Calculated properties

| formula | functional | remark | result |
|---|---|---|---|
| adsorbed Mo(CO)4 on Mo(321) | rev-vdW-DF2 | this method missed its lab check | formation energy taking Mo(s), CH4(g), H2O(g) and H2(g) as the reference states 2.87 eV |
| COOH adsorbed on Si-terminated Mo5Si3(110) | RPBE//rev-vdW-DF2 | the same calculation in rev-vdW-DF2 missed its lab check | formation energy referenced to gas-phase H2O, CH4 and H2 1.97 eV |